Computed values

formula  symmetry  method  remark  formation energy per atom [eV/atom]
Sn2ZnLi  P-3m1, trigonal  LDA  doubtful: it includes the strain energy of another functional's geometry  -0.08